Calculated properties

According to LAK ΔSCF on r2SCAN geometries, a Ta atom (bonded to 5 N at 2.18 to 2.72 Å and 1 Ta at 2.98 Å; 2.4 Å into the electrode from the electrode's outer plane) in a stack of non-crystalline Al2O3 confined between the (001) faces of two TaN electrodes (remark: atoms' shifts narrowly missed their lab check; one small model of the interface; the stack has a lower, rebuilt form) has a difference of the Ta 4f binding energy from that of gaseous TaF5 (the solid's counted from the Fermi level, and the gas's from the vacuum level) of -12.39 eV and a core-level Ta 4f binding-energy shift (relative to the mean line inside the electrode) of -0.71 eV.